Calculated properties

DFT-r2SCAN gives SrMg3Cu (P21/m) an ε2^inter(3 eV) of 5.1 and an ε2^inter(5 eV) of 1.7. r²SCAN+rVV10 predicts that Ni1 Pt2 Se6 (C2/m) has a real part of the dielectric function at 633 nm of 9.2 and an imaginary part of the dielectric function at 633 nm of 18. DFT-r2SCAN predicts that K3 O6 Pm1 Pr2 (C2/m) has an E(VB) − E(VB−1) of 0.00 eV. DFT-r2SCAN predicts that In1 Mn8 Ti3 (Cm) has a 3d-projected electron count per Ti site in the occupied bands of 2.9, a titanium 3d band centre (filled states only, Fermi level at zero) of -1.44 eV, a 3d-projected electron count per Mn site in the occupied bands of 5.7, a manganese 3d band centre (filled states only, Fermi level at zero) of -2.85 eV, a 5s-projected electron count per In site in the occupied bands of 1.3 and an indium 5s band centre (filled states only, Fermi level at zero) of -6.50 eV.